DFT results

We ran scalar-relativistic LDA on a single gas-phase pair of neutral S and Sr atoms (lowest electronic state found, head-on collision, by centre-of-mass energy) (remark: not checked against measurements) and found that its distance of closest approach r_0 at E = 1 eV is 1.806 Å, its distance of closest approach r_0 at E = 3 eV is 1.736 Å, its distance of closest approach r_0 at E = 10 eV is 1.574 Å, its distance of closest approach r_0 at E = 30 eV is 1.325 Å, its distance of closest approach r_0 at E = 100 eV is 1.043 Å and its distance of closest approach r_0 at E = 300 eV is 0.777 Å.
When the elementary step CF2O* + * → CFO* + F* on Co(0001) is calculated with rev-vdW-DF2 (remark: this method missed its lab check), the activation energy (E_a) relative to the adsorbed reactant state is 0.07 eV and the apparent activation energy relative to the gas-phase reactant is -0.44 eV.
We ran r2SCAN on r2SCAN+rVV10 geometries on the reaction Si-H + HBr → Si-Br + H2 of one molecule with one Si-H bond in hydrogenated amorphous silicon nitride (SiN:H) with 20% H (modelled as Si44N62H26) (at one 1.48 Å bond picked for a low product, with the attacked Si bonded to 1 H and 3 N, and the leaving H to 1 Si) (remark: the same calculation in r2SCAN+rVV10 missed its lab check on reaction energies; the glass is a bond-switching model) and found that its ΔE_rxn (vs. free molecule + empty glass, by-product removed to the gas phase, negative = favourable) is -0.95 eV.
We ran r2SCAN+rVV10 on one CO molecule in low-density a-SiO2 (at one cell's bottleneck, in a ring of 9 Si and 9 O atoms, centred 2.88 Å from the nearest atom of the undisturbed glass, closest contact C to O 2.85 Å, at the transition state) (remark: the glass is a bond-switching model) and found that its highest harmonic normal-mode frequency of the gas species with the glass network fixed is 2160 cm⁻¹, its rigid-host harmonic frequency ω of guest mode 2 (in descending order of frequency) is 190 cm⁻¹, its 3rd highest harmonic normal-mode frequency of the gas species with the glass network fixed is 120 cm⁻¹, its harmonic vibrational frequency of the guest's 4th highest mode with the glass atoms frozen is 110 cm⁻¹ and its harmonic vibrational frequency of the guest's 5th highest mode with the glass atoms frozen is 100 cm⁻¹.
We ran DFT-PBEsol on the P_Ni substitutional defect at the (110) twin boundary in MnP-type NiSi (one solute atom per 0.68 nm²) (remark: not checked against measurements) and found that its segregation energy at the most stable site, relative to a substitutional site in bulk NiSi (negative = favorable segregation) is -0.57 eV.
When a surface Hf atom (bonded to 5 O; 1.9 Å below the surface's top heavy atom; one of 3 alike) of bare a-HfO2 is calculated with r2SCAN+rVV10 (remark: one small patch, and a learned potential made the glass), the shortest Hf–O bond length is 1.91 Å and the maximum Hf–O bond length is 2.19 Å.
We ran DD-PBE0 on O_i defect in amorphous In-Zn oxide, cation ratio In:Zn = 5:1 (at a site where it rests at charge 0 as a peroxide ion, with O bonded to In at 2.24 Å, In at 2.26 Å, In at 2.48 Å, and O bonded to Zn at 1.99 Å, In at 2.16 Å, In at 2.47 Å) (remark: a learned potential made the glass; not checked against measurements, and a related check on crystals missed; a single hole may be bound too weakly; one site in one model; a lower form of another sort isn't counted) and found that its (0/-1) charge transition level below the CBM is 0.27 eV, its (-1/-2) charge transition level below the CBM is 1.40 eV, its (0/-1) charge transition level above the VBM is 2.25 eV and its (-1/-2) charge transition level above the VBM is 1.12 eV.
We ran HSE06 ΔSCF on r2SCAN geometries on amorphous InGaZnO4 with a low mass density of 5.24 g cm⁻³ (defect-free, quenched sample 4) (remark: such values missed their lab check; a learned potential made the glass) and found that its Δ[E_B(O 1s) − E_B(In 3d)] (mean binding energies, relative to crystalline In2O3) is 0.13 eV, its avg. O 1s − Ga 2p BE separation shift (sample minus β-Ga2O3 crystal) is -0.21 eV and its Δ[E_B(O 1s) − E_B(Zn 2p)] (mean binding energies, relative to crystalline ZnO) is -0.26 eV.
When H2/Si(100)-(2×1) with OH and H on opposite ends of each dimer and every OH on the same side of the row (coverage 0.85 per nm², intact) is calculated with r2SCAN+rVV10, the net Bader charge of the adsorbate is 0.00 e and the adsorbate-induced shift of the vacuum level is -0.02 eV.
We ran CCSD(T)//ωB97X-D3(BJ) on the gas-phase dissociative electron attachment e⁻ + AlMe2(OMe) → AlMe(OMe)⁻ + CH3 (remark: not checked against measurements) and found that its thermochemical threshold at 0 K is 2.36 eV.
When gaseous WOI is calculated with PBE0-D3(BJ), the electric dipole moment is 1.51 D, the E(HOMO) is -6.75 eV, the calculated HOMO–LUMO energy gap is 3.70 eV, the ZPVE is 8.0 kJ mol⁻¹ and the standard entropy S° at 298 K is 328 J/(mol K).
When a complex of an oxygen monovacancy and a nitrogen dopant on an oxygen site in alpha-Al2O3 (charge 0, spin 1/2, about C1 symmetry) is calculated with PBEsol on HSE06 geometries, the sum of Al atomic spin populations is 0.65 electrons, the sum of N atomic spin populations is 0.07 electrons and the sum of O atomic spin populations is 0.28 electrons.
When Mo(N(CH3)2)2(NH3) adsorbed on Mo/N-terminated β-Mo2N(001) is calculated with r2SCAN+rVV10//rev-vdW-DF2 (remark: the same calculation in rev-vdW-DF2 missed its lab check), the formation energy referenced to solid Mo and gas-phase CH4, NH3 and H2 is 1.13 eV.
When the Al/Ir-terminated IrAl(110) surface with adsorbed Ir(CH3NC(CH3)NCH2) is calculated with rev-vdW-DF2 (remark: this method missed its lab check), the formation energy referenced to solid Ir and gas-phase CH4, NH3 and H2 is 4.90 eV.
When the SiCl(CH3)2* fragmentation step giving SiClCH3* + CH3* on an Ni(111) slab is calculated with r2SCAN+rVV10//rev-vdW-DF2 (remark: the same calculation in rev-vdW-DF2 missed its lab check), the activation energy (E_a) relative to the adsorbed reactant state is 0.51 eV.
We ran r2SCAN ΔSCF on r2SCAN+rVV10 geometries on a surface Si atom (bonded to Si and Ge, and to 2 O of the adsorbate; 1.3 Å below the adsorbate-free surface's top heavy atom) beside reacted H2O2 (split into O (on Si), OH (on Si) and H2O (with OH from the slab, with no bond to the surface)) on Si0.5Ge0.5(100) with all dimers as OH–Si–Ge–H, alternating in orientation along the row (coverage 0.82 per nm²) (remark: one random arrangement of the alloy; other products may be lower) and found that its Si 2p3/2 binding energy (referenced to the vacuum level of the adsorbate-free surface, calibrated to one measured line) is 105.35 eV, its ΔBE(Si 2p3/2) vs. the substrate peak is 1.71 eV, its Si 2p3/2 CLS in the initial-state approximation, relative to the substrate peak is 0.89 eV and its final-state (screening) contribution to the Si 2p3/2 binding energy shift from the substrate line is 0.82 eV.
When the reaction GaH(g) + H* → GaH2* (insertion in a surface bond) at a surface N atom on H-terminated GaN(000-1) (H on three top atoms in four, 1.05 nm² cell) is calculated with rev-vdW-DF2//r2SCAN+rVV10 (remark: not checked against measurements), the adsorption energy before reaction, E(adsorbed) − E(separated) is -1.33 eV and the reaction energy ΔE, separated reactants → product is -1.36 eV.
When an O atom (bonded to 2 In and 2 Zn at 1.96 to 2.14 Å) in non-crystalline In-Zn oxide of metal composition In:Zn = 2:1 (defect-free, quenched sample 1) is calculated with HSE06 on r2SCAN geometries (remark: such values missed their lab check; a learned potential made the glass), the NQCC C_Q for ¹⁷O is 2.68 MHz.
When 2H-phase WS2 (P63/mmc) with 1.56% Cl-for-S substitution (dopant concentration 5.7×10²⁰ cm⁻³) (bulk layered crystal, periodic array of neutral dopants, at the undoped r2SCAN+rVV10 lattice, no spin-orbit coupling) is calculated with r2SCAN on r2SCAN+rVV10 geometries (remark: not checked against measurements), the VBM shift upon doping, with host-core alignment is -0.024 eV, the retained spectral weight at the valence band maximum (VBM) is 99 %, the percentage contribution of chlorine to the valence band maximum (VBM) is 0.2 %, the minority-spin VBM minus majority-spin VBM is 0.003 eV, the ΔE_C on doping (host-core aligned) is -0.081 eV and the retained spectral weight at the conduction band minimum (CBM) is 85 %.
We ran B2GP-PLYP-D3(BJ)//ωB97X-D3(BJ) on the gas-phase ion-pair formation e⁻ + SiH2(OiPr) → SiH(OiPr)⁺ + H⁻ + e⁻ (remark: not checked against measurements) and found that its thermochemical threshold at 0 K is 9.85 eV.
We ran PBEsol (partly with r2SCAN force constants) + T-matrix and Boltzmann transport on an erbium dopant on a tin site in tetragonal rutile SnO2 (charge -1, no free-carrier scattering, averaged over directions) (remark: the same calculation in r2SCAN missed its lab check on dopants that give free carriers; the defect's scattering is probably a little low) and found that its lattice thermal conductivity at room temperature for a defect concentration of 1 × 10¹⁷ cm⁻³ is 38.4 W/m-K, its κ_ph (T = 300 K, n_def = 1 × 10¹⁸ cm⁻³) is 38.2 W/m-K, its κ_L at room temperature with 1 × 10¹⁹ defects/cm³ is 37.0 W/m-K, its κ_ph (T = 300 K, N_def = 1 × 10²⁰ cm⁻³) is 29.8 W/m-K and its k_L (300 K, defect conc. 1e21 cm⁻³) is 15.4 W/m-K.
We ran hybrid DFT (HSE06) on a near-interface Si dangling bond with two C and one N back-bonds at nitrided SiO2 on 4H-SiC(11-20) (0.6 Å into the 4H-SiC from interface 2, total charge -1, reaction: Si-H + H in a bond of the channel → bare Si + H2) (remark: one path at one site in one model; the bonds that change differ from those named; this method missed its lab check) and found that its energy of the initial state relative to the neutral dangling bond alone, H2 in the gas and an electron at the conduction edge of 4H-SiC is -0.81 eV, its energy of the transition state relative to the neutral dangling bond alone, H2 in the gas and an electron at the conduction edge of 4H-SiC is 0.75 eV and its energy of the final state relative to the neutral dangling bond alone, H2 in the gas and an electron at the conduction edge of 4H-SiC is 0.23 eV.
We ran PBEsol on rescaled r2SCAN geometries on an extra Cl atom in amorphous Ti37Al27C36 (in one cell, at the most stable site, with nearby atoms Ti 2.41, Al 2.43, Ti 2.56, Ti 2.67, Ti 3.06 Å away, without zero-point energy) (remark: not checked against measurements; a learned potential made the glass) and found that its ΔE_sol per atom from Cl2(g) at the lowest-energy site is -1.21 eV.
We ran DFT (r2SCAN) on CrB-type TaB (remark: not checked against measurements) and found that its square of the intraband plasma energy along the a axis is 19.7 eV², its squared Drude plasma frequency (ħω_p)² along b is 29.7 eV² and its square of the intraband plasma energy along the c axis is 30.1 eV².
We ran r2SCAN on r2SCAN+rVV10 geometries on an N atom (in C8H22MoN4; bonded to 2 C and Mo, and to W of the surface; N-C 1.45 to 1.47 Å, N-Mo 2.20 Å, N-surface W 2.12 Å) of reacted Mo(NMe2)4 (split into C8H22MoN4 (on W) and 2 × H (on W)) on bare W(110) surface (coverage 0.88 per nm²) (remark: other products may be lower) and found that its ground-state q_Bader(N) is -1.22 e, its atoms-in-molecules (AIM) charge on N with the core vacancy present and its charge counted is -1.19 e and its gain in QTAIM electron population of the adsorbate due to the core hole (exaggerates the charge transfer) is 0.84.
We ran scalar-relativistic r2SCAN on a single gas-phase pair of neutral Al and La atoms (lowest electronic state found, the interaction energy over the bare nuclei's repulsion) (remark: not checked against measurements; r2SCAN's free La atom has a configuration that isn't the lowest in CCSD(T)) and found that its screening function of the repulsive pair potential at 1.5 Å is 0.00297, its screening function of the repulsive pair potential at 1.6 Å is 0.00207, its screening function of the repulsive pair potential at 1.8 Å is 0.000918, its screening function of the repulsive pair potential at 2 Å is 0.000286, its screening function of the repulsive pair potential at 2.2 Å is -5.28e-05 and its screening function of the repulsive pair potential at 2.4 Å is -0.000256.
When an O atom (bonded to 3 In; 2.54 Å from the defect) at an O vacancy holding one H (charge -1; as H on metal; the missing O was bonded to 4 In; nearest metals Ga at 1.6 Å, In at 2.2 Å, In at 2.3 Å, In at 2.6 Å and In at 3.7 Å) in non-crystalline In-Ga oxide of metal composition In:Ga = 3:1 is calculated with LAK on r2SCAN geometries (remark: such values missed their lab check; a learned potential made the glass; it may ionize in a larger cell; metals trap two of the electrons, and in HSE06 such forms are almost never as stable as charge +1), the NQCC C_Q for ¹⁷O is 4.61 MHz.
We ran r2SCAN+rVV10 on a (110)-oriented rock-salt SrO/BaO superlattice (1 and 1 cation planes in turn, stress-free, space group P4mm, pseudocubic axes a ≤ b) (remark: not checked against measurements; functionals disagree on how polar it is; the cell is polar, so this may be a frozen ferroelectric's response) and found that its formal-charge ionic polarization is 2.2 μC/cm².
When a Zn atom (neighbours O at 1.90, 1.96, 2.03 and 2.16 Å; nearest metal Zn at 3.04 Å; 4.82 Å from the defect) at an O vacancy (charge +1; the missing O was bonded to 2 In and 1 Ga; nearest metals In at 1.5 Å, Ga at 2.6 Å, In at 2.7 Å, Zn at 3.2 Å and In at 4.7 Å) in amorphous In-Ga-Zn oxide (In:Ga:Zn = 4:1:1) is calculated with LAK on r2SCAN geometries (remark: not checked against measurements; a learned potential made the glass; the isotropic part lacks core polarization; this form is never the stable one in HSE06), the ⁶⁷Zn isotropic hyperfine parameter A_iso is 14.1 MHz, the principal ⁶⁷Zn HFCC (smallest in magnitude) is 13.6 MHz, the intermediate-magnitude ⁶⁷Zn A-tensor principal component is 13.7 MHz and the largest-magnitude ⁶⁷Zn A-tensor principal component is 15.0 MHz.
We ran rev-vdW-DF2 on V3B4 (Immm, #71) (remark: not checked against measurements) and found that its free energy of formation at 200 °C from harmonic phonons is -0.803 eV/atom, its free energy of formation at 300 °C from harmonic phonons is -0.798 eV/atom and its free energy of formation at 400 °C from harmonic phonons is -0.792 eV/atom.
When TiCl4 adsorbed on a full inhibitor layer of butanethiol (bound by BuSH + OH* → C4H9S* + H2O; 2.7 per nm²) on amorphous TiO2 film surface with an areal OH density of 4.1/nm² (1.46 nm² cell) is calculated with transition-state theory on r2SCAN+rVV10 (remark: not checked against measurements; one patch of a glass that a learned potential made; with estimated vibrations), the Arrhenius E_a for molecular desorption at 250 °C is 1.60 eV, the log10 of the attempt frequency for molecular desorption in s⁻¹ at 250 °C is 17.1, the decadic logarithm of the molecular desorption rate constant in s⁻¹ at 150 °C is -1.9, the decadic logarithm of the molecular desorption rate constant in s⁻¹ at 250 °C is 1.7 and the decadic logarithm of the molecular desorption rate constant in s⁻¹ at 350 °C is 4.2.
We ran DFT (r2SCAN) on Mg_i in amorphous In2O3 (Fermi level at mid-gap) (remark: not checked against measurements; a learned potential made the glass) and found that its lowest-energy charge state is 2 e.